Q: What does HISS give for a near-interfacial O vacancy in the am-Al₂O₃/ZnO(112̄0) heterostructure (3.8 Å from interface 1 on the ZnO side, site with 4 Zn neighbors) (remark: one site in one model; a metastable level in HSE06; the same calculation in HSE06 missed its lab check)?
A: The trap energy ET − EV for the +2/+1 transition, with respect to the ZnO valence band is 2.62 eV and the trap energy ET − EV for the +1/0 transition, with respect to the ZnO valence band is 1.99 eV.